First-principles data

TiZrGe2Si2 in F222 / LDA / calculated bandgap energy: 0.00 eV
monoclinic Li2TaNbN4(010) surface in No. 12, 6.1 Å thick film / WC / calculated bandgap energy: 1.54 eV